| Formula | Symmetry | Functional | Remark | Result |
|---|---|---|---|---|
| HgZn4S2Se3 | R3m | r²SCAN+rVV10 | - | hole mass (harmonic mean over directions) 0.338 m_e |
| SrSnSe2 | Cm | GLLB-SC | - | hole mass (harmonic mean over directions) 0.156 m_e |
| Cd3ZnSe4 | Cm | r²SCAN+D3(BJ) | - | hole mass (harmonic mean over directions) 0.303 m_e |
| Te2As2S | R-3m | TASK | - | hole mass (harmonic mean over directions) 0.311 m_e |
| Ba6MgZnO8 | R32 | r2SCAN meta-GGA | doubtful | hole mass (harmonic mean over directions) 1.145 m_e |
| ordered Rb0.75K0.25I2 | Cm | r2SCAN meta-GGA | doubtful | hole mass (harmonic mean over directions) 0.397 m_e |
| KLiMgTe2 | P3m1 | vdW-DF3-opt2 | - | hole mass (harmonic mean over directions) 0.635 m_e; shear modulus (Hill average) 14.62 GPa; Young's modulus (Hill average) 36.53 GPa; elastic constant C11 47.33 GPa; elastic constant C12 17.52 GPa |
| MgLa2GeO6 | C2/m | DFT (PBEsol) | doubtful | hole mass (harmonic mean over directions) 1.528 m_e |
| RbCsIn2Se4 | P-6m2 | TM | - | hole mass (harmonic mean over directions) 0.781 m_e |
| MgGePAs | I212121 | r2SCAN meta-GGA | - | hole mass (harmonic mean over directions) 0.259 m_e |
| AgInGeO4 | I-4 | DFT (PBEsol) | doubtful | hole mass (harmonic mean over directions) 3.170 m_e |
| YGaN2 | P2/m | r²SCAN+D3(BJ)-ATM | - | hole mass (harmonic mean over directions) 0.420 m_e |
| W2TiS5Te | Cm | MS1 | doubtful: the gap is so narrow that the bands may be inverted | hole mass (harmonic mean over directions) 1.285 m_e |
| Ga5AlP4Sb2 | Pmm2 | MS1 | - | hole mass (harmonic mean over directions) 0.241 m_e |
| Rb2NaIrO6 | Fm-3m | DFT-LDA | doubtful: the gap is so narrow that the bands may be inverted | hole mass (harmonic mean over directions) 2.613 m_e |
| GeTiN2O | I4mm | TASK | - | hole mass (harmonic mean over directions) 0.610 m_e |
| NaSc2BiO6 | R3 | r2SCAN meta-GGA | doubtful | hole mass (harmonic mean over directions) 4.957 m_e |
| CsInTe2 | C2 | DFT-LDA | - | hole mass (harmonic mean over directions) 0.387 m_e |
| CaCdNH | P63mc | r2SCAN meta-GGA | - | hole mass (harmonic mean over directions) 0.928 m_e |
| Au4Se4Br3F | P1 | r2SCAN meta-GGA | - | hole mass (harmonic mean over directions) 1.508 m_e |
| BaPdO3 | P63/mmc | DFT (PBEsol) | - | hole mass (harmonic mean over directions) 2.911 m_e; energy relative to the P63mc structure 15.27 meV/atom |
| Ca4PAsBr2 | P2/m | r2SCAN meta-GGA | - | hole mass (harmonic mean over directions) 0.729 m_e |
| CsMgAuSeS | C2/m | DFT (PBEsol) | doubtful | hole mass (harmonic mean over directions) 0.459 m_e |
| Li3VS2Se2 | Cmm2 | HSE06 hybrid DFT | doubtful | hole mass (harmonic mean over directions) 1.562 m_e |
| Ag2ScGaSSe3 | P1 | DFT (PBEsol) | - | hole mass (harmonic mean over directions) 0.833 m_e; shear modulus (Hill average) 11.40 GPa; Young's modulus (Hill average) 32.02 GPa; Poisson's ratio (Hill average) 0.405; longitudinal speed of sound in a polycrystal 3.748 km/s |
| BaMgPtO3 | C2/m | r2SCAN meta-GGA | doubtful | hole mass (harmonic mean over directions) 3.289 m_e |
| Rb4PdPtH4 | Cmmm | DFT (PBEsol) | - | hole mass (harmonic mean over directions) 0.552 m_e; shear modulus (Hill average) 8.58 GPa; Young's modulus (Hill average) 22.01 GPa; Poisson's ratio (Hill average) 0.283; longitudinal speed of sound in a polycrystal 2.440 km/s |
| HfZrTi2S8 | P3m1 | rVV10 | doubtful: the gap is so narrow that the bands may be inverted | hole mass (harmonic mean over directions) 0.663 m_e |
| Ba3Sr3P3ICl2 | Cm | DFT (PBEsol) | doubtful: two programs disagree under PBEsol | hole mass (harmonic mean over directions) 1.968 m_e |
| BiAlSe3 | R3m | rVV10 | - | hole mass (harmonic mean over directions) 0.338 m_e; shear modulus (Hill average) 9.99 GPa; Young's modulus (Hill average) 27.52 GPa; elastic constant C11 66.93 GPa; elastic constant C12 48.51 GPa |
| AgAuZnGeSe4 | I-4 | N12-SX | - | hole mass (harmonic mean over directions) 0.192 m_e |
| Cu2Al2S2TeSe | P1 | rSCAN | - | hole mass (harmonic mean over directions) 0.483 m_e |